Calculated properties

According to DFT (r2SCAN), GeIr4La2Si3 (P-4m2) (-3.6% biaxial (001) strain at constant perpendicular cell length) has an E(ε) − E(0) of 63.73 meV atom⁻¹ and a mean in-plane normal stress in the tension-positive convention of -17.13 GPa.

According to vdW-DF3-opt2, gray arsenic (R-3m) (+2% strain along [1-100], no Poisson relaxation) has an E(ε) − E(0) of 3.442 meV atom⁻¹ and a uniaxial stress σ (positive in tension) of 2.553 GPa.

According to PET-MAD-S 1.6 (machine-learned potential), Li2Au2SeS (C2/m) (+1% biaxial strain in the (010) plane) has an E(ε) − E(0) of 0.719 meV atom⁻¹ and a mean in-plane normal stress in the tension-positive convention of 0.444 GPa.

At the PET-OMAD-S (machine-learned potential) level, AsGaInP (Pmm2) ((001) in-plane biaxial strain of +1.6%) shows an E(ε) − E(0) of 3.337 meV atom⁻¹ and a mean in-plane normal stress in the tension-positive convention of 1.360 GPa.

At the OFR2 level, Au3InBi (P3m1) (+3% biaxial strain in the (0001) plane) (remark: doubtful) shows an E(ε) − E(0) of 12.54 meV atom⁻¹.

At the SevenNet-0 (machine-learned potential) level, Rh (Fm-3m) (+2% biaxial strain in the (110) plane, other dimensions held) shows an E(ε) − E(0) of 18.50 meV atom⁻¹ and a mean in-plane normal stress in the tension-positive convention of 9.869 GPa.

At the DFT (PBEsol) level, yttrium pyrosilicate (P2_1/m) ((001) in-plane biaxial strain of -1%) shows an E(ε) − E(0) of 2.051 meV atom⁻¹ and a mean in-plane normal stress in the tension-positive convention of -2.358 GPa.

According to SevenNet-l3i5 (machine-learned potential), Ca2O8V3 (C2/m) (+1.5% biaxial (001) strain at constant perpendicular cell length) has an E(ε) − E(0) of 4.045 meV atom⁻¹ and a mean in-plane normal stress in the tension-positive convention of 3.343 GPa.

According to PET-OMAD-S (machine-learned potential), BaPtSi3 (I4mm) (-4.5% biaxial strain in the (001) plane) has an E(ε) − E(0) of 44.29 meV atom⁻¹ and a mean in-plane normal stress in the tension-positive convention of -8.807 GPa.

According to DFT (PBEsol), CsK2Pt2RbTe4 (C2) ((010) in-plane biaxial strain of +0.5%) has an E(ε) − E(0) of 0.350 meV atom⁻¹ and a mean in-plane normal stress in the tension-positive convention of 0.329 GPa.

At the EAM (force field) level, Co4Cu3Ni (R-3m) ((10-10) in-plane biaxial strain of -0.5%) shows an E(ε) − E(0) of 0.490 meV atom⁻¹ and a mean in-plane normal stress in the tension-positive convention of -1.393 GPa.

At the PET-MAD-S 1.6 (machine-learned potential) level, AuCu3La4Rh2 (Cm) ((001) in-plane biaxial strain of -1%) shows an E(ε) − E(0) of 0.872 meV atom⁻¹ and a mean in-plane normal stress in the tension-positive convention of -0.644 GPa.

At the MACE-MPA-0 (machine-learned potential) level, rock-salt niobium monocarbide (Fm-3m) (shear strain of +3.38% between the [110] and [001] directions) shows an E(ε) − E(0) of 5.710 meV atom⁻¹ and a shear stress of 4.730 GPa.

At the DFT (PBEsol) level, tantala (Pmmn) (-1% uniaxial deformation along [100]) shows an E(ε) − E(0) of 1.182 meV atom⁻¹ and a uniaxial stress σ (positive in tension) of -2.588 GPa.

At the PET-OMat-S (machine-learned potential) level, Al5As2Sb3 (R-3m) (-1% uniaxial deformation along [0001]) shows an E(ε) − E(0) of 0.548 meV atom⁻¹ and a uniaxial stress σ (positive in tension) of -0.941 GPa.

At the DFT (PBEsol) level, In2Ga2BAs5 (Cm) (+2% uniaxial strain along [100]) shows an E(ε) − E(0) of 3.289 meV atom⁻¹ and a uniaxial stress σ (positive in tension) of 2.337 GPa.